1. NbAsP in C2/m: PBEsol atomic volume 16.8 Å³/atom
2. Sr2CdSb2 in Cmc21, +0.5% uniaxial strain along [001]: HSE06 atomic volume 34.2 Å³/atom
3. ordered Ba0.5Sr0.5LaAu4 in Immm: r2SCAN+D3(BJ)-ATM atomic volume 25.4 Å³/atom
4. ordered In0.75Ga0.25P0.5Sb0.5 in R3m, +1.2% biaxial strain in the (0001) plane: SG4 atomic volume 28.7 Å³/atom
5. Li2TiN2 in P-3m1: PBEsol atomic volume 8.7 Å³/atom
6. CdSbI in P21/m: r2SCAN+D3(BJ) atomic volume 38.5 Å³/atom
7. K5CuSb2 in R-3m: r2SCAN+D3(BJ) atomic volume 34.6 Å³/atom
8. InAl2Te3 in C2/m: r2SCAN+D4 atomic volume 33.4 Å³/atom
9. K2YO6I in Fm-3m, +3% biaxial strain in the (001) plane: rVV10 atomic volume 15.1 Å³/atom
10. RbRhTe2 in R3m: PBEsol atomic volume 28.9 Å³/atom
11. TlGeSbI6 in P312: r2SCAN atomic volume 43.7 Å³/atom
12. Cs2NaIrCl6 in Fm-3m: MACE-MPA-0+D3(BJ) (machine-learned potential) atomic volume 27.4 Å³/atom